Computed values

Crystal  Symmetry  Functional  Constringence
C₁₅H₁₀ClFO  P-1  r2SCAN+rVV10 shifted to the HSE06 gap  8.5
Cu2 La2 O5  C2/m  r2SCAN shifted to the HSE06 gap  7.4
Br2 I1 Zn1  P1  r2SCAN+rVV10 shifted to the HSE06 gap  12
C₁₃H₈BrN₃O  P-1  r2SCAN+rVV10 shifted to the HSE06 gap  12